T2-phase Ta5GeB2
functional: DFT-r2SCAN
net magnetization: 0.0 μ_B/atom

LiMg3MnTe5 (C2221)
functional: DFT-PBE
net magnetization: 0.4 μ_B/atom

CsTl4Sr2I9 (Cm, No. 8)
functional: r2SCAN+rVV10
net magnetization: 0.0 μ_B/atom

Sr2ZnF6 (I4/mmm)
functional: DFT-PBE
net magnetization: 0.0 μ_B/atom

Ge(SO4)2 (P2_1/c, No. 14)
functional: r2SCANh
net magnetization: 0.0 μ_B/atom

MnRuIrSb (F-43m, No. 216)
functional: DFT-r2SCAN
net magnetization: 1.2 μ_B/atom

KCrOF2 (Pmma)
functional: DFT-PBE
net magnetization: 0.0 μ_B/atom

Au12S3Br4 (Fmm2)
functional: r2SCAN+rVV10
net magnetization: 0.0 μ_B/atom

Mn4FeCo7Si4 (Pmm2)
functional: DFT-r2SCAN
net magnetization: 1.2 μ_B/atom

BaHf(BO3)2 (R-3, No. 148)
functional: DFT-PBE
net magnetization: 0.0 μ_B/atom

BeGa2Se4 (I-4, No. 82)
functional: rev-vdW-DF2
net magnetization: 0.0 μ_B/atom

CaGd3SbO4 (Cm, No. 8)
functional: DFT-PBE
net magnetization: 0.0 μ_B/atom